Calculated properties

Crystal  Symmetry  System  Method  Result
Pb8SeTe7  C2/m  -  GFN1-xTB (tight binding)  atomic volume 30 Å3/atom
VTe2  -  sheet  vdW-DF  total magnetic moment per atom 0.4 μ_B/atom
Sc2AlN3  Immm  -  PBEsol  calculated bandgap energy 0.4 eV
CaNi2Nb2O7  I4/mmm  -  r2SCAN  total magnetic moment per atom 0.2 μ_B/atom